{"compound": "N_O defect in amorphous Ga2O3", "system": "at an O site originally bonded to Ga at 1.83 Å, Ga at 1.93 Å, Ga at 1.95 Å", "method": "r²SCAN", "remark": "a learned potential made the glass; not checked against measurements, and a related check on crystals missed; one site in one model", "(+/-) charge transition level above the VBM [eV]": 1.11}
{"compound": "Ga_Se defect in a free-standing GaSe monolayer", "method": "r2SCAN+rVV10", "remark": "such values missed their lab check", "(2+/+) charge transition level above the VBM [eV]": -0.55, "(2+/+) charge transition level below the CBM [eV]": 3.14, "absolute (+2/+1) transition level (vacuum level = 0) [eV]": -6.63, "(+/0) charge transition level above the VBM [eV]": 0.38, "(+/0) charge transition level below the CBM [eV]": 2.21, "absolute (+1/0) transition level (vacuum level = 0) [eV]": -5.70}
{"compound": "beta-Si3N4", "system": "C_{N}–V_{N} complex, in its lowest form at each charge", "method": "HSE06", "remark": "not checked against measurements", "(0/-) charge transition level above the VBM [eV]": 3.51, "pressure dependence of the (0/-1) level above E_V, d(E_T − E_V)/dP [meV/GPa]": 1, "d(E_C − E_T)/dp, 0/-1 level [meV/GPa]": 13}
{"compound": "iron atom replacing molybdenum in a free-standing 2H-MoTe2 monolayer", "method": "r2SCAN+rVV10 + spin-orbit coupling", "remark": "such values missed their lab check", "(2+/+) charge transition level above the VBM [eV]": -0.58, "(2+/+) charge transition level below the CBM [eV]": 1.61, "absolute (+2/+1) transition level (vacuum level = 0) [eV]": -5.52, "(+/0) charge transition level above the VBM [eV]": 0.04, "(+/0) charge transition level below the CBM [eV]": 1.00, "absolute (+1/0) transition level (vacuum level = 0) [eV]": -4.90}